DFT results

gas-phase reaction Si(CH3)2(N(CH3)2)2 + Si(CH3)(OSiH3)3 → Si(CH3)3(N(CH3)2) + Si(OSiH3)3(N(CH3)2), second reactant: a molecular model of a methyl; surface modeled: a low-k organosilicate by ωB97M-V//ωB97X-D3(BJ) (remark: not checked against measurements) → reaction enthalpy at 298 K 4.8 kJ/mol, Gibbs energy of reaction at 100 °C and 1 bar -2.6 kJ/mol, Gibbs energy of reaction at 200 °C and 1 bar -4.4 kJ/mol, Gibbs energy of reaction at 300 °C and 1 bar -6.2 kJ/mol, Gibbs energy of reaction at 400 °C and 1 bar -8.0 kJ/mol